Formula  System  Functional  Remark  Mixing energy relative to isostructural SnReS₄ and SnWS₄ sheets [meV per atom]
Sn₂ReWS₈  two-dimensional (2D) nanosheet  DFT-PBE  doubtful  -2.198